SiMe2(NMe2)2 adsorbed on amorphous HfO2 with 6.7 F per nm², coverage 0.84 per nm², intact by ωB97M-V//r²SCAN+rVV10 (remark: not checked against measurements; one small patch, and a learned potential made the glass; the surface is metastable, as it has a lower form) → adsorption energy (negative if bound) -2.14 eV
(0001) face of beta-Si3N4 carrying 6.0 NH2 sites and 6.0 NH sites per nm², band of the antisymmetric C-H stretch of CH3 bonded to C (12 modes per cell) at the reacting site after the step N-H* + Mo(NtBu)2(NMe2)2 → N-Mo(NtBu)2(NMe2)* + HNMe2, 1.5 nm² cell by rev-vdW-DF2 (remark: not checked against measurements; the product may have lower forms) → surface-normal component of the infrared intensity per cell 46 km/mol
amorphous In-Ga-Zn oxide (In:Ga:Zn = 2:1:3), O atom (bonded to 1 In and 2 Zn; 3.77 Å from the defect) at an O vacancy holding two H (charge +2; as one H on metal and a hydroxyl; the missing O was bonded to 4 In; nearest metals In at 2.2 Å, In at 2.2 Å, In at 2.5 Å, Zn at 3.0 Å and In at 3.1 Å) by LAK on r²SCAN geometries (remark: such values missed their lab check; a learned potential made the glass; includes a lasting rearrangement of the glass) → C_Q (e²qQ/h) of ¹⁷O 4.35 MHz
aqueous cleavage of the Ge-H bond of GeH3-H by F⁻ with NH4⁺, 3 further explicit waters, etchant at 1 mol/L, its parts already together, direct path with no adduct by LC-ωPBE-D3(BJ)/SMD//B3LYP-D4 (remark: this method missed its lab check; the change with temperature is unreliable; ωB97M-V's barriers for Ge and SiGe are far above those from measured etch rates) → per-bond log10 TST rate (rate in s⁻¹) for 1 M preassociated etchant at T = 80 °C -11.2